Computed values

[r2SCAN+rVV10] non-crystalline Si3N4 with 4.3 surface NH2 and 4.3 surface NH per square nanometer, inhibitor layer of octylphosphonic acid (bound by OctPO3H2 + NH2* → PC8H18O3* + NH3), inhibitor coverage 0.9 nm⁻² (molecules), 1.16 nm² cell (remark: one patch of a glass that a learned potential made; the slab has a lower form): vacuum-aligned highest occupied level of the slab = -4.93 eV, conduction band minimum of the slab relative to vacuum = -0.92 eV
[r2SCAN] TaN in P-6m2, free-standing 1.76 nm thick (11-20) film, 12 atomic layers (remark: not checked against measurements; magnetic here, unlike the bulk, perhaps spuriously): per-atom excess energy E_exc vs. bulk (0 K) = 0.257 eV/atom, (E − E_bulk)/A at 0 K (A the nominal surface area) = 3.37 J/m²
[PBE0-D3(BJ)//ωB97X-D3(BJ)] gas-phase dissociative electron attachment e⁻ + GeMe2I2 → GeMeI2⁻ + CH3 (remark: not checked against measurements): reaction threshold energy from thermochemistry at 0 K = 0.11 eV
[r2SCAN+rVV10] tellurium-doped tetragonal-phase ZrO2 (P42/nmc), doping level 6.25% of cation sites, fully relaxed, single Zr30Te2O64 SQS (remark: this method missed its lab check): E − E_Pca2_1 = 47.5 meV per formula unit
[harmonic transition-state theory on RPBE//rev-vdW-DF2] Langmuir–Hinshelwood step Al(CH3)2* + RuCl2(CO)3* → Al(CH3)2Cl* + RuCl(CO)3* on Ru(0001) (remark: only an estimate, as no saddle converged): log10 k_fwd (s⁻¹ per site, unit coverages) at 200 °C = 5.6, log10 k_fwd (s⁻¹ per site, unit coverages) at 300 °C = 6.6, log10 k_fwd (s⁻¹ per site, unit coverages) at 400 °C = 7.3, log10 of the site-normalized backward rate constant in s⁻¹ at unit coverages, 300 °C = 8.2
[LAK + Boltzmann transport with a constant relaxation time] YIrSi (yttrium iridium silicide) in Pnma, r²SCAN geometry, b < a < c setting (remark: the same calculation in r2SCAN missed its lab check on Hall coefficients for a constant mean free path; the mean Hall coefficient's sign depends on the scattering that is assumed): ordinary low-field Hall coefficient RH for B ∥ a at 295 K (negative for electrons) = 3.10 ×10⁻¹⁰ m³/C, ordinary Hall coefficient for B ∥ b and ωcτ ≪ 1 at 295 K (RH < 0 for electrons) = 1.63 ×10⁻¹⁰ m³/C, 295 K low-field ordinary Hall coefficient (B along c, electrons negative, holes positive) = -3.53 ×10⁻¹⁰ m³/C, ordinary Hall coefficient R0 in the weak-field limit at 295 K, averaged over directions (negative for electron-like carriers) = 0.398 ×10⁻¹⁰ m³/C
[r2SCAN+rVV10] antiparallel bilayer of WSi2N4 on MoSi2N4 in AbBcBbA BaAcAaB stacking, stacking written from the bottom layer up, anion sites capitalized, lattice mismatch fully accommodated by strain (remark: not checked against measurements): VB edge position at Γ relative to E_vac on the upper side = -5.217 eV, layer-projected weight of the valence band maximum (VBM) on layer 1 from the bottom = 4 %, layer-projected weight of the valence band maximum (VBM) on layer 2 from the bottom = 96 %, conduction band edge at K with respect to the vacuum level above the slab = -3.568 eV, fraction of the CBM state localized on layer 1 from the bottom = 100 %, fraction of the CBM state localized on layer 2 from the bottom = 0.00 %
[HSE06] H_i defect in amorphous In-Ga-Zn oxide, cation ratio In:Ga:Zn = 5:1:6, model 5 (162 atoms/cell), Fermi level at EC, reservoir ½H2 (remark: a learned potential made the glass; not checked against measurements; the trap may ionise in a larger cell): most-stable-site formation energy (charge -1, OH plus two adjacent trapped electrons) = 0.06 eV
[r2SCAN] a-InGaZnO4 obtained at a quenching rate of 3 K ps⁻¹, In atom (bonded to 6 O; to 5 O without the defect; 2.69 Å from the defect) at interstitial H (charge +1; as a hydroxyl; nearest metals Zn at 2.4 Å, In at 2.7 Å, Zn at 2.9 Å, Ga at 3.0 Å and Zn at 3.0 Å) (remark: such values missed their lab check, which had only other elements; a learned potential made the glass; includes a lasting rearrangement of the glass): C_Q(¹¹⁵In) = 200 MHz, asymmetry parameter η of the electric field gradient tensor = 0.50
[HSE06 on r2SCAN+rVV10 geometries] Ga0.75Sc0.25N with 8.33% cation-site Al doping in the layered-hexagonal (h-BN-type) phase, layers held planar, fully relaxed, single Ga32Sc12Al4N48 SQS (remark: not checked against measurements): energy relative to the wurtzite-type (B4) structure = 261.1 meV per formula unit
[B2GP-PLYP-D3(BJ)//ωB97X-D3(BJ)] unimolecular decomposition of ZnH2(g) to ZnH(g) and H(g) (remark: not checked against measurements): bond strength (BDE, 0 K) = 3.26 eV
[PBEsol on r2SCAN+rVV10 geometries] perovskite BaTiO3, (111) film at +2% biaxial strain, space group Cm, pseudocubic axes a ≤ b ≤ c (remark: not checked against measurements): a-axis Born effective charge averaged over the O atoms = -2.87 e, mean Born charge of oxygen in the b direction = -2.84 e, mean O Born charge Z* parallel to the c axis = -2.84 e
[r2SCAN+rVV10] crystalline ZnF2 in P42/mnm, etch reaction ZnF2(s) + pyridine(g) → ZnF2(py)(g) (py = pyridine): ΔE_rxn per atom removed (overall reaction) = 1.66 eV
[HSE06] B20 ruthenium monosilicide, F_Si (remark: a further charge may be stable; this method missed its lab check): maximum stable charge state, q_max = 1 e, lowest stable net charge = -1 e
[BEEF-vdW on rescaled rev-vdW-DF2 geometries] Si-terminated ZrSi2(021) surface with one Si atom at 5.6 Å depth replaced by N, axes c < a < b (remark: the same calculation in rev-vdW-DF2 missed its lab check on pure metals): ΔE_sub (N from NH3(g) − 3/2 H2(g), Si to Si(s)) = 2.43 eV
[ωB97X-D3(BJ)] gaseous MoO2(Me-amd)2, name: bis(N,N'-dimethylacetamidinato)dioxomolybdenum: vibrational zero-point energy = 7.383 eV